{"compound": "U2(C2O4)F6·2H2O", "space_group": "C2/c", "system": "temperature: 300 K", "method": "r²SCAN+U", "frequency below which heat is carried in 100 nm grains (50%) [cm-1]": 44, "frequency below which heat is carried in 100 nm grains (90%) [cm-1]": 129}
{"compound": "PtS2", "space_group": "P63mc", "method": "r²SCAN+rVV10 and r²SCAN", "largest longitudinal e [C/m²]": 0.20, "largest longitudinal d [pC/N]": 5.9, "largest shear d [pC/N]": 10.4, "size of hydrostatic d [pC/N]": 5.2, "largest longitudinal g [mV m/N]": 83.9, "largest thickness coupling k2 [%]": 1.4}